PET-OMat-S (machine-learned potential) gives Al$_{2}$InN$_{4}$Sc (C2/m) ((100)-plane biaxial strain: +1.6%) a volume of 10.6 Å³/atom.
rVV10 gives CuSeO$_{3}$ (copper selenite) (P-1) (remark: not the ground state) a lowest optical phonon at the zone centre (negative if imaginary) of 83.20 cm⁻¹.
GGA-PBEsol predicts that Ba4SeS2Te (Pmmm) has a formation energy of -2.00 eV/atom.
rVV10 predicts that AsF$_{4}$ (P1) (P = 1.5 GPa) (remark: without LO-TO splitting) has a highest zone-center phonon frequency of 685 cm-1.
r2SCAN+rVV10 predicts that Nb3Ge (Pm-3m) has a formation energy of -0.26 eV/atom.
GGA-PBEsol predicts that W3Hg (Pm-3n) has a volume of 16.3 Å³/atom.
r2SCAN+D3(BJ) predicts that CaO$_{6}$Pd$_{2}$Ra (P3m1) has a static dielectric constant of 15.0.
GGA-PBEsol gives Al$_{7}$GaS$_{14}$Sr$_{2}$ (P1) a volume of 23.7 Å³/atom.
HSE12 gives La2Pb2S3OCl2 (Pm) a calculated band gap of 2.52 eV.
vdW-DF-cx gives CoCrFeSi (F-43m) a formation energy of -0.32 eV/atom.
HSE06 predicts that Cl$_{2}$Cs$_{2}$I$_{2}$Mg (I4/mmm) (remark: doubtful) has a hole mass (harmonic mean over directions) of 1.089 m_e.
optB88-vdW+SOC predicts that F$_{6}$LiRu (P312) ((0001)-plane biaxial strain: +2.4%) has a largest spin moment on one atom of 2.049 μB and a largest orbital moment on one atom, in size of 0.040 μB.